Calculated properties

NaLiMoO4 (Imma) / r²SCAN / magnetic moment: 0.00 μB per atom